Task: estimate the RPBE result for platinum nickel germanide (PtNi3Ge4) [#123] (at p = 5 GPa).
Answer: cell volume per atom 13.9 A^3/atom

Task: estimate the WC result for tungsten chromium nitride (WCrN) [#129] (remark: doubtful: it includes the strain energy of another functional's geometry).
Answer: formation enthalpy -0.41 eV atom⁻¹